DFT results

Mo (Im-3m), cleavage through a sheet of Rh on Mo sites in the (100) plane, 2.52 Rh per nm² or 1 per 4 primitive cells of the plane, neutral cell, cut between atomic planes 1.58 Å apart | PBEsol on rescaled r2SCAN geometries (remark: the same calculation in r2SCAN missed its lab check; may be of another magnetic state) | change in relaxed work of separation per Rh atom (bulk-to-surface segregation energy, negative if embrittling) -1.86 eV | relative change in relaxed work of separation with respect to the pure crystal -10.7 %